crystal; system; theory; remark; bond dissociation energy (BDE) at 0 K [eV]
the gas-phase dissociation Pt(CO)3(SMe2) → Pt(CO)3 + Me2S; -; B2GP-PLYP-D3(BJ)//ωB97X-D3(BJ); not checked against measurements; 0.64
gas-phase dissociation GaMe2Ph → GaMe2 + Ph; -; CCSD(T)//ωB97X-D3(BJ); not checked against measurements; 3.84
gas-phase dissociation Hf(CF3)(NMe2)3 → Hf(CF3)(NMe2)2 + NMe2; -; r²SCAN-D4//ωB97X-D3(BJ); not checked against measurements; 4.06
reaction Rh(SiH3)(CO)3(g) → Rh(CO)3(g) + SiH3(g); -; CCSD(T)//ωB97X-D3(BJ); not checked against measurements; 2.93
gas-phase dissociation PdCp(allyl) → PdCp + allyl; -; CCSD(T)//ωB97X-D3(BJ); "not checked against measurements; a structure keeps a stray imaginary mode"; 3.31
gas-phase dissociation Co(MeCp)(chd) → Co(MeCp) + chd; chd: 1,3-cyclohexadiene; r²SCAN-D4//ωB97X-D3(BJ); not checked against measurements; 3.34
gas-phase dissociation As(NMe2)3 → As(NMe2)2 + NMe2; -; CCSD(T)//ωB97X-D3(BJ); not checked against measurements; 2.54
reaction Fe(CO)4(N2)(g) → Fe(CO)4(g) + N2(g); -; PBE0-D3(BJ)//ωB97X-D3(BJ); "not checked against measurements; the double hybrid and the other functionals disagree; a ground state's spin is unsure"; 0.47
gas-phase dissociation CoCp(CO)(SMe2) → Co(CO)(SMe2) + Cp; -; PBE0-D3(BJ)//ωB97X-D3(BJ); "not checked against measurements; the double hybrid and the other functionals disagree; a ground state's spin is unsure"; 3.03
gas-phase dissociation CoCl2(NCMe) → CoCl(NCMe) + Cl; NCMe: acetonitrile; CCSD(T)//ωB97X-D3(BJ); not checked against measurements; 3.51
gas-phase dissociation Si(NH2)(NMe2)2 → Si(NMe2)2 + NH2; -; CCSD(T)//ωB97X-D3(BJ); not checked against measurements; 2.45
the gas-phase dissociation V(OH)(OEt)3 → V(OEt)3 + OH; -; PBE0-D3(BJ)//ωB97X-D3(BJ); not checked against measurements; 3.87
gas-phase dissociation ScEt2(NH2) → ScEt(NH2) + C2H5; -; CCSD(T)//ωB97X-D3(BJ); not checked against measurements; 2.98
gas-phase dissociation GeEt4 → GeEt3 + C2H5; -; CCSD(T)//ωB97X-D3(BJ); not checked against measurements; 3.34
gas-phase dissociation Y(NEtMe)2(OH) → Y(NEtMe)2 + OH; -; ωB97M-V//ωB97X-D3(BJ); not checked against measurements; 5.49
gas-phase dissociation MnEt(CO)5 → MnEt(CO)4 + CO; -; r²SCAN-D4//ωB97X-D3(BJ); not checked against measurements; 1.13
the gas-phase dissociation BF3(thf) → BF3 + THF; thf: tetrahydrofuran; CCSD(T)//ωB97X-D3(BJ); not checked against measurements; 0.74
gas-phase dissociation WCl5(NMe3) → WCl4(NMe3) + Cl; -; PBE0-D3(BJ)//ωB97X-D3(BJ); not checked against measurements; 2.53
the gas-phase dissociation Nb(iPr)Cl4 → Nb(iPr)Cl3 + Cl; -; r²SCAN-D4//ωB97X-D3(BJ); not checked against measurements; 3.35
gas-phase dissociation Sc(NMe2)2(OH) → Sc(NMe2)(OH) + NMe2; -; B2GP-PLYP-D3(BJ)//ωB97X-D3(BJ); not checked against measurements; 3.78
gas-phase dissociation Ge(iPr)Cl3 → Ge(iPr)Cl2 + Cl; -; CCSD(T)//ωB97X-D3(BJ); not checked against measurements; 4.06
reaction Mn(SiH3)(CO)4(g) → Mn(SiH3)(CO)3(g) + CO(g); -; r²SCAN-D4//ωB97X-D3(BJ); "not checked against measurements; the double hybrid and the other functionals disagree; a ground state's spin is unsure"; 2.00
gas-phase dissociation Si(OMe)3(acac) → Si(OMe)2(acac) + OCH3; acac: acetylacetonato; B2GP-PLYP-D3(BJ)//ωB97X-D3(BJ); not checked against measurements; 3.06
gas-phase dissociation SeH(NHtBu) → SeH + NHtBu; -; PBE0-D3(BJ)//ωB97X-D3(BJ); not checked against measurements; 2.20
gas-phase Nb(CF3)Cl4 fragmenting into Nb(CF3)Cl3 and atomic chlorine; -; B2GP-PLYP-D3(BJ)//ωB97X-D3(BJ); not checked against measurements; 3.23
gas-phase dissociation Pt(vtms)(CO)2 → Pt(CO)2 + SiMe3(vinyl); vtms: vinyltrimethylsilane; B2GP-PLYP-D3(BJ)//ωB97X-D3(BJ); not checked against measurements; 1.40
gas-phase dissociation SbCl2(NEtMe) → SbCl2 + NEtMe; -; r²SCAN-D4//ωB97X-D3(BJ); not checked against measurements; 2.16
gas-phase dissociation V(NtBu)H3 → V(NtBu)H2 + H; -; r²SCAN-D4//ωB97X-D3(BJ); not checked against measurements; 2.41
the gas-phase dissociation MoO2Cl2(OH2) → MoOCl2(OH2) + O; -; CCSD(T)//ωB97X-D3(BJ); "not checked against measurements; some of this molecule's thresholds have a large triples correction"; 5.81
gas-phase dissociation Fe(chd)(CO)3 → Fe(CO)3 + chd; chd: 1,3-cyclohexadiene; ωB97M-V//ωB97X-D3(BJ); "not checked against measurements; the double hybrid and the other functionals disagree"; 2.35
the gas-phase dissociation Mg(NHMe)(NEtMe) → Mg(NEtMe) + NHMe; -; r²SCAN-D4//ωB97X-D3(BJ); not checked against measurements; 2.90
gas-phase dissociation MgPhCl → MgPh + Cl; -; ωB97M-V//ωB97X-D3(BJ); not checked against measurements; 4.90